We ran BEEF-vdW on the point defect Si_C (next to 2 Ta and 4 Ti) in tetragonal TaTi4C5 [I4/m] (1 in 15) (remark: doubtful: it includes the strain energy of another functional's geometry) and found that its substitution energy is 3.50 eV.
When the point defect S_N (site 1 of 2) in monoclinic ScHf5N6 [C2/m] (1 in 18) is calculated with OFR2 (remark: doubtful: it includes the strain energy of another functional's geometry), the substitution energy is 3.04 eV.
We ran r²SCAN+SOC on S substituting for P in Sr4PSe2 [Cmcm] (1 in 6) (remark: doubtful: it includes the strain energy of another functional's geometry) and found that its substitution energy is -1.01 eV.
When the point defect Al_V in AlB2-type VB2 [P6/mmm] (1 in 8) is calculated with r2SCAN meta-GGA, the substitution energy is 2.54 eV.
When the point defect Na_Hf in tetragonal Hf2ZrIr9 [P4/mmm] (1 in 4) is calculated with PET-OMat-S (machine-learned potential), the substitution energy is 5.27 eV.
When the point defect Cl_S in trigonal Sc5Sb3S [P-31m] (1 in 6) is calculated with SCAN+rVV10 (remark: doubtful: it includes the strain energy of another functional's geometry), the substitution energy is 0.79 eV.
When Ni substituting for Cu in YCuBC [P4/nmm] (1 in 8) is calculated with DFT-LDA (remark: doubtful: it includes the strain energy of another functional's geometry), the substitution energy is -0.53 eV.
When the point defect Te_As (next to 4 Al) in trigonal GaAl3N2As2 [P3m1] (1 in 8) is calculated with PET-OMAD-S (machine-learned potential), the substitution energy is 0.75 eV.
We ran r²SCAN+rVV10 on the point defect In_Sn in Ruddlesden–Popper Ba3Sn2O7 (1 in 4) (remark: doubtful: it includes the strain energy of another functional's geometry) and found that its substitution energy is 2.41 eV.
When the point defect Ru_In in zinc blende InN (1 in 16) is calculated with AM05 (remark: doubtful: it includes the strain energy of another functional's geometry), the substitution energy is 2.42 eV.
When the point defect Sn_As in thortveitite-type Ca2As2O7 (1 in 6) is calculated with HSE06 hybrid DFT (remark: doubtful: two programs disagree under PBEsol), the substitution energy is 2.61 eV.
We ran r2SCAN meta-GGA on the point defect Pb_Sn (site 2 of 3) in monoclinic Sn3Si13 [Pm] (1 in 6) and found that its substitution energy is 0.68 eV.